Computed values

| Formula | Symmetry | Case | Theory | Remark | Result | experiment |
|---|---|---|---|---|---|---|
| monoclinic Ti-W-Al compound Ti2WAl2 | C2/m, no. 12 | +1.2% biaxial strain parallel to (001) | rSCAN | - | calculated bandgap 0.00 eV | - |
| monoclinic Li3AgH4Se4 | P2, no. 3 | - | PBEsol | without LO-TO splitting | highest optical phonon frequency at Γ 2257 cm⁻¹ | - |
| orthorhombic TaZr2SiGe | Pmc21, no. 26 | - | PET-MAD-S 1.6 (machine-learned potential) | - | VRH shear modulus G 93.62 GPa; Hill-averaged Young's modulus 226.9 GPa; ν (Hill average) 0.212; polycrystalline longitudinal sound velocity 5.467 km s⁻¹; v_t (polycrystal) 3.305 km s⁻¹; elastic-constant Debye temperature T_D 415.2 K | - |
| trigonal CuAl2GeO6 | P-3m1, no. 164 | - | MS2 | - | calculated bandgap 0.00 eV | - |
| C2H12Ga2N2 | P21/c | at 1 GPa | HSE06+D3 | - | mean atomic volume 8.9 A^3/atom | - |
| hexagonal iron indium gallium boride (Fe6InGaB) | P-6, no. 174 | ISPIN = 1 | HSE06 | doubtful: it includes the strain energy of another functional's geometry | energy relative to the ferromagnetically initialized state 1928 meV per Fe atom | - |
| CdNi2Br6 | P-31m | - | HSE06 | - | magnetic moment per atom 0.44 Bohr magnetons per atom | - |
| tetragonal Cr-Pt-Ag compound CrPt4Ag3 | I4/mmm, no. 139 | - | r2SCAN | - | magnetic moment per atom 0.42 Bohr magnetons per atom | - |
| orthorhombic niobium chromium carbide (NbCr3C4) | Fmm2, no. 42 | - | HSE06 | - | mean atomic volume 8.8 A^3/atom | - |
| trigonal palladium platinum nickel germanide (PdPt2NiGe2) | P3m1, no. 156 | - | LDA | - | density of states N(E) averaged over approximately E_F ± 0.2 eV 0.377 states/eV per atom | - |
| VF4 | P21/c | spins alternating (001) planes | r2SCAN+D3(BJ) | - | cell parameter along the c axis 5.339 Å; density ρ 3.466 g cm⁻³; average nearest-neighbor distance 1.812 Å | VF4 (P21/c): density 3.15 g/cm³ (293 K, pyknometry) |
| tetragonal Y-Ir-In-Ga compound YIrInGa4 | P4/mmm, no. 123 | - | SevenNet-l3i5 (machine-learned potential) | - | E_form -0.55 eV per atom | - |